First-principles data

G0W0@ωB97X-D3(BJ)//ωB97X-D3(BJ) run on gaseous Al(NMe3), name: (trimethylamine)aluminium (remark: not checked against measurements) finished: binding energy of occupied level 7 (counted from the highest, with levels of like energy grouped) = 14.1 eV, binding energy of occupied level 8 (counted from the highest, with levels of like energy grouped) = 15.0 eV, binding energy of occupied level 9 (counted from the highest, with levels of like energy grouped) = 16.9 eV, binding energy of occupied level 10 (counted from the highest, with levels of like energy grouped) = 17.4 eV, binding energy of occupied level 11 (counted from the highest, with levels of like energy grouped) = 20.7 eV, binding energy of occupied level 12 (counted from the highest, with levels of like energy grouped) = 23.8 eV